First-principles data

| Crystal | Space group | Method | Remark | Result |
|---|---|---|---|---|
| Ga2Ge2Te7 | C2/m | r2SCAN meta-GGA | - | average volume per atom 38.1 Å3/atom |
| AlB3N3As | Pm, #6 | OFR2 | doubtful: it includes the strain energy of another functional's geometry | formation enthalpy -0.60 eV/atom |